{"formula": "Zr5CdPb3", "sg": "P63/mcm", "xc": "Ziman's formula (on r²SCAN's electron-phonon coupling, with PBEsol's spin-orbit correction)", "(1/ρ)(dρ/dT) of the phonon-limited resistivity at 300 K in r2SCAN with any SOC correction [% per K]": 0.348}
{"formula": "ZnCN2 (zinc cyanamide)", "sg": "I-42d", "xc": "Boltzmann equation in r²SCAN", "fraction of the phonon thermal conductivity carried by interband tunneling at 300 K (r2SCAN BTE) [%]": 7.00, "κL anisotropy (max/min) at 300 K from the r²SCAN phonon BTE": 1.20, "r2SCAN BTE phonon thermal conductivity κph in the direction of poorest heat conduction at 300 K [W/m·K]": 5.95, "r2SCAN Boltzmann-equation mean phonon linewidth relative to frequency at 300 K [%]": 2.40, "isotropic average of the lattice thermal conductivity at 300 K at the r2SCAN level [W/m·K]": 6.3}
{"formula": "titanium aluminum germanide Ti2AlGe3", "sg": "Amm2", "xc": "r2SCAN", "net transport spin polarization along the majority-spin direction [%]": 0.00, "smallest unscreened plasma frequency for any polarisation direction [eV]": 2.41, "largest principal plasma frequency [eV]": 4.02, "ρλ figure of merit [10⁻¹⁶ Ω m²]": 24.8, "product of bulk resistivity and mean free path along the most favourable axis [10⁻¹⁶ Ω m²]": 16.3, "ρ × λ (worst-case axis) [10⁻¹⁶ Ω m²]": 35.4}
{"formula": "hexagonal La2O2S", "sg": "P-3m1", "xc": "strained cells' stresses (r²SCAN)", "longitudinal elastic constant supplied to AMSET [GPa]": 175}
{"formula": "yttrium zinc germanide YZnGe", "sg": "P63/mmc", "case": "(0001) face", "xc": "r2SCAN", "surface formation energy [J/m^2]": 1.5}
{"formula": "CeOBr2", "sg": "P63/mmc", "xc": "HSE06+D3", "ΔEf [eV per atom]": -2.4}
{"formula": "La2HfPd9", "sg": "P4/mmm", "xc": "r2SCAN", "net magnetization [Bohr magnetons per atom]": 0.0}
{"formula": "lithium copper indium selenide LiCuIn2Se4", "sg": "I-4", "xc": "r2SCAN", "highest principal lattice thermal conductivity (LTC) at 300 K from an r2SCAN phonon BTE calculation [W/m·K]": 6.28}
{"formula": "inverse trirutile Cr2TeO6", "xc": "r²SCAN+U", "K0 [GPa]": 222}
{"formula": "calcium aluminum germanide Ca2AlGe", "sg": "Amm2", "xc": "G₀W₀@r²SCAN", "τe at 2 eV (G₀W₀) [fs]": 4.8, "single-shot GW inelastic MFP of excited electrons at 2 eV [nm]": 2.0, "single-shot GW inelastic MFP of excited electrons at 5 eV [nm]": 0.5, "hot-hole lifetime at 2 eV (G0W0) [fs]": 3.0, "inelastic mean free path (IMFP) of 2 eV holes from G₀W₀ [nm]": 1.5}
{"formula": "Pr2Tb3Ga4", "sg": "P21/c", "xc": "r²SCAN+rVV10", "ΔEf [eV per atom]": -0.7}
{"formula": "Sn7GeO16", "sg": "Immm", "xc": "r2SCAN", "K0 [GPa]": 210}